DFT results

Formula & Symmetry & System & Method & Remark & A_iso(⁵¹V) [MHz] & Vanadium-51 axial hyperfine parameter b (with A∥ = a + 2b) [MHz] \\
\hline
4H-silicon carbide & #186 & defect pair of silicon-site vanadium and antisite silicon on the carbon sublattice, 4H polytype, charge -1, spin 1, on the quasi-cubic site of C and the quasi-cubic site of Si, about C3v symmetry, nucleus: V with 4 C at 2.00 to 2.42 Å and 4 Si at 2.28 to 2.65 Å, part of the defect and with the most spin & DD-PBE0 on HSE06 geometries & transition-metal guests' couplings missed their lab check; the orbital term is left out, and may be large & -53.8 & 36.8 \\